Computed values

| Crystal | System | Theory | Remark | Mean Mg nearest-neighbour bond length [Å] | Displacement of the Mg atom from its ideal lattice site [Å] | Average bond length of the replaced host atom before doping [Å] |
|---|---|---|---|---|---|---|
| SiGe (F-43m) with Mg replacing 3.12% of the Si atoms (7.3×10²⁰ cm⁻³) | long-range-ordered alloy, periodic impurities in the neutral charge state, lattice vectors from r2SCAN before doping, defect point group -43m | DFT-r2SCAN | not checked against measurements | 2.537 | 0.00 | 2.402 |
| AlSb (F-43m) with Mg replacing 1.56% of the Al atoms (2.7×10²⁰ cm⁻³) | dopants: neutral and periodic, lattice: undoped r2SCAN+rVV10, site symmetry: -43m | DFT-r2SCAN | not checked against measurements | 2.743 | 0.00 | 2.667 |